HSE06 ΔSCF on r2SCAN+rVV10 geometries predicts that a surface Ga atom (bonded to 3 O, and to N of the adsorbate; 1.8 Å below the adsorbate-free surface's top heavy atom) beside reacted Ta(NMe2)5 (split into C8H24N4Ta (on Ga and O) and C2H6N (on Ga)) on bare amorphous InGaZnO4 (coverage 0.86 per nm²) (remark: its lab check passed, but had no case like this; one small patch, and a learned potential made the glass; other products may be lower) has a Ga 2p3/2 chemical shift referenced to the substrate's own Ga 2p3/2 line of -0.32 eV. DFT-LDA predicts that the Co-on-Ru substitutional defect at a CsCl-type RuAl Σ5 (310)[001] symmetric tilt CSL boundary (3.55 solute atoms per nm²) has a Co impurity moment of 1.25 Bohr magnetons. RPBE + defect scattering theory predicts that Bi at a substitutional site in aluminium [No. 225] has a residual resistivity per atomic percent in the dilute limit of 1.31 μΩ cm per at.%. ωB97M-V//ωB97X-D3(BJ) gives the gas-phase dissociative ionization e⁻ + VMe2 → VMe + CH3⁺ + 2 e⁻ (remark: not checked against measurements) a thermochemical threshold at 0 K of 12.20 eV. rev-vdW-DF2 predicts that H2O* + Cl* → HCl* + OH* over Rh(111) at an Cl precoverage of 6.0 per nm² (1.01 nm² cell) (remark: this method missed its lab check on clean surfaces' barriers; the barrier may be too high, as the path starts above the reactants' lowest state) has an E_act vs. separately adsorbed reactants of 1.46 eV and a reverse activation energy relative to the separately adsorbed products of 0.19 eV. transition-state theory on rev-vdW-DF2//r2SCAN+rVV10 gives the reaction N-H* + MoOF4 → N-MoOF3* + HF on AlN(0001) with 3/4 ML NH2 and 1/4 ML NH3 on the top-layer Al atoms (1.00 nm² cell, gas at 10 Pa) (remark: not checked against measurements; other bonds change too; the polar slab has an unscreened field; with estimated vibrations) an Arrhenius desorption energy E_des of the gaseous product, T = 250 °C of 0.58 eV and a log10 of the desorption rate constant of the gaseous product in s⁻¹ at 250 °C of 9.7. PBEsol (partly with r2SCAN force constants) + T-matrix and Boltzmann transport gives Ge-site Fe in zinc-blende Ge0.5Si0.5 (ordered model, charge -1, 1 unpaired electron, no free-carrier scattering, 1e20 defects/cm³) (remark: the same calculation in r2SCAN missed its lab check on dopants that give free carriers; leaves out scattering by the defect's spin or reorientation; rough, as its electronic state depends on the k-points; the real, disordered material conducts heat much less well) a lattice thermal conductivity (T = 300 K, boundary mean free path Λb = 20 nm) of 7.23 W m⁻¹ K⁻¹, a lattice thermal conductivity (T = 300 K, boundary mean free path Λb = 100 nm) of 14.0 W m⁻¹ K⁻¹ and a lattice thermal conductivity (T = 300 K, boundary mean free path Λb = 1000 nm) of 20.9 W m⁻¹ K⁻¹. GGA-PBEsol predicts that zinc monoxide [No. 186] (wurtzite structure, in shear on (11-22) along [-1-123], other stresses relaxed) has a Cauchy shear stress τ under 21% shear deformation of 7.32 GPa, a Cauchy shear stress τ under 24.5% shear deformation of 7.45 GPa, a Cauchy shear stress τ under 26.2% shear deformation of 7.30 GPa and a Cauchy shear stress τ under 28% shear deformation of 6.97 GPa. r2SCAN meta-GGA predicts that the Al-terminated (111) surface of CsCl-type NiAl with one C adatom per supercell (128 Å² surface cell) has a mean Al-C bond length between added atoms and substrate of 2.04 Å and a mean Ni-C bond length between added atoms and substrate of 1.84 Å. scalar-relativistic r2SCAN predicts that a single gas-phase pair of neutral K and In atoms (lowest electronic state found, the interaction energy over the bare nuclei's repulsion) (remark: not checked against measurements) has a Coulomb screening function at an internuclear distance of 1.2 Å of 0.00619, a Coulomb screening function at an internuclear distance of 1.3 Å of 0.00465, a Coulomb screening function at an internuclear distance of 1.4 Å of 0.00349, a Coulomb screening function at an internuclear distance of 1.5 Å of 0.00262, a Coulomb screening function at an internuclear distance of 1.6 Å of 0.00196 and a Coulomb screening function at an internuclear distance of 1.8 Å of 0.00111. r2SCAN + transition-state theory with a kT/h prefactor predicts that a near-interface Ge dangling bond with two Si and one Ge back-bonds at SiO2 on strain-relaxed Si0.75Ge0.25(001) (0.9 Å into the Si0.75Ge0.25 from interface 1, total charge +1, reaction: Ge-H + H on an anion → bare Ge + H2) (remark: one path at one site in one model; the same calculation in HSE06 missed its lab check) has a log10 k_−1 (k_−1 in s⁻¹, reverse step, ZPE-corrected) at 125 °C of 7.0 and a log10 k_−1 (k_−1 in s⁻¹, reverse step, ZPE-corrected) at 400 °C of 9.7. GGA-PBEsol gives SrTiO3 (perovskite, 8 f.u.) with In-for-Ti substitution (×1) and interstitial H (×1) (lowest arrangement found, stress-free, space group P1, pseudocubic axes a ≤ b ≤ c, single domain at 0 K and fixed strain) (remark: the same calculation in r2SCAN+rVV10 missed its lab check; the cell is polar, so this may be a frozen ferroelectric's response; omits the quantum motion that keeps real SrTiO3 non-polar) an avg. static dielectric constant κ of 98.8, a zero-frequency relative permittivity along a of 84.4, a static dielectric tensor component εbb of 177 and an εc(0) of 35.4. optB88-vdW//rev-vdW-DF2 gives the cyclic fragment cyclo[C(CH2CH3)(SiH3)CHCHCHCH] on Ni-terminated δ-Ni2Si(100), indexed with b < a < c (remark: the same calculation in rev-vdW-DF2 missed its lab check on binding energies) a harmonic ΔG_ads at 200 °C, 10 Pa of -1.36 eV, a harmonic ΔG_ads at 300 °C, 10 Pa of -1.03 eV and a harmonic ΔG_ads at 400 °C, 10 Pa of -0.72 eV. RPBE//rev-vdW-DF2 predicts that splitting of chemisorbed or physisorbed CHCHCHC into CHCHC* + CH* on aluminum-terminated θ-CuAl2(001) has an energy barrier for the surface reaction from the adsorbed initial state of 1.22 eV. ωB97M-V//PBE0-D3(BJ) predicts that the gas-phase reaction SbH2F → SbH + HF (remark: not checked against measurements) has a ΔH_rxn at 298 K of 120.1 kJ/mol, a ΔG (298 K, 1 bar) of 85 kJ/mol, a ΔG (500 K, 1 bar) of 60 kJ/mol and a ΔG (700 K, 1 bar) of 35 kJ/mol. r2SCAN meta-GGA predicts that Pt substituting for Si at the Lomer dislocation in elemental silicon [No. 227] (Burgers vector 1/2⟨110⟩, line along ⟨110⟩, glide plane (001), core structure: 5/7 ring, one defect per 15.4 Å of line) (remark: the crystal between the cell's cores is strongly sheared) has a Pt nearest-neighbour distance at the dislocation core (q = 0) of 2.29 Å, a Löwdin atomic charge of Pt at the dislocation core (defect charge state 0) of 0.37 e, a distance of the lowest-energy site from the dislocation core centre, charge state 0 of 8.5 Å and a Voronoi excess volume, before segregation, of its most favourable core site at charge 0 of 1.3 %.